Mg2Cu2AsP [#74] / DFT-LDA (remark: doubtful: it includes the strain energy of another functional's geometry) / mixing energy relative to MgCuAs and MgCuP in the P4/nmm structure: 5.244 meV per atom